Simulation summary

CaSnS₃ (#99) by DFT (PBE) => formation energy -0.88 eV per atom
NbMoSe4, sheet, +1.5% biaxial strain in its plane by GFN1-xTB (tight binding) => density of states within about 0.2 eV of the Fermi level 0.763 states/eV per atom, energy relative to the unstrained cell 3.666 meV/atom, mean in-plane stress, positive in tension 1.098 N/m
Zr₂CoCu (#6) by DFT (PBE) (remark: doubtful: it includes the strain energy of another functional's geometry) => formation energy -0.23 eV per atom
InGe₂SbS₅, ultrathin sheet by GLLB-SC => mean electron effective mass 0.24 electron masses
SnLa₂TiO₆ (#148) by DFT (PBE) => formation energy -2.81 eV per atom
CaPbS₂ (#123) by DFT (PBE) => lowest optical phonon at the zone centre (negative if imaginary) 69.16 cm⁻¹
AlBN2 (Pmma) by DFT-LDA (remark: doubtful: it includes the strain energy of another functional's geometry) => formation energy -1.04 eV per atom
NaCl-type BaO by DFT (r2SCAN) => lattice constant a 5.584 Å, density 5.851 g/cm³, mean distance to the nearest neighbour 2.792 Å, shortest distance from Ba to its first shell of neighbours 2.792 Å, longest distance from Ba to its first shell of neighbours 2.792 Å [experiment: a = 5.53 Å (rock salt), density = 5.992 g/cm³ (rock salt, 298 K, X-ray density)]